Simulation summary

Within HSE06 + SOC, In0.5Ga0.5P/In0.5Ga0.5As0.125P0.875 on GaAs(001) is found to have a CBO (In0.5Ga0.5As0.125P0.875 relative to In0.5Ga0.5P) of -0.0572 eV, a VBO (In0.5Ga0.5P relative to In0.5Ga0.5As0.125P0.875) of -0.0997 eV, a calculated bandgap of In0.5Ga0.5P of 1.94 eV and a calculated bandgap of In0.5Ga0.5As0.125P0.875 of 1.78 eV. Within r2SCAN+rVV10, a triclinic CaGe2O5(10-1)/rhombohedral Bi2GeTe4(0001) stack is found to have a work per unit area to separate the interface into two free surfaces of 0.392 J/m², a d_min (film–substrate) of 2.81 angstrom and an interface dipole (ID) of -0.316 eV. a hexagonal NiSb(10-11)/hexagonal AuSn(0001) stack was studied in r2SCAN+rVV10, where its d_min (film–substrate) equals 2.55 angstrom and its work function of NiSb minus that of AuSn equals -0.292 eV. Within r2SCAN+rVV10, an orthorhombic Y3Ge4(001)/orthorhombic BaTiO3(010) stack is found to have a d_min (film–substrate) of 2.18 angstrom and an interface dipole (ID) of -0.479 eV. Within r2SCAN+rVV10, a monoclinic NdS2(100)/cubic MgSe(100) stack is found to have a work per unit area to separate the interface into two free surfaces of 1.13 J/m², a d_min (film–substrate) of 2.54 angstrom and an interface dipole (ID) of 0.247 eV. Within r2SCAN+rVV10 with HSE06 band edges, cubic ZnSe(110) on an orthorhombic BaTiO3(010) substrate, coincidence cell 3 is found to have a VBO (ZnSe relative to BaTiO3) of 1.90 eV and a CBO (ZnSe relative to BaTiO3) of 0.727 eV. fcc Pt(111) on top of orthorhombic Na2PtO2(011) was studied in r2SCAN+rVV10 with HSE06 band edges (remark: this method failed a lab check: a barrier's change between two metals on one substrate), where its Schottky barrier to the conduction band equals 2.39 eV and its Schottky barrier to the valence band equals 0.799 eV. Within r2SCAN, tetragonal La8Bi5Te (space group I-4, No. 82) is found to have a bulk elastic modulus of 49 GPa.